{"formula": "O-vacancy defect near the interface between Al2SiO5 and GaN(0001)", "case": "0.8 Å into the amorphous Al2SiO5 from interface 1, the Ga face, (0001), of GaN against Al2SiO5, total charge 0, reaction: the O vacancy + H2 → 2 H on its cations", "xc": "HSE06 hybrid DFT", "remark": "one path at one site in one model; not checked against measurements", "saddle-point energy relative to the neutral site and H2 at infinite separation [eV]": 1.41, "ΔEFS vs. neutral site + H2(g) [eV]": 0.19}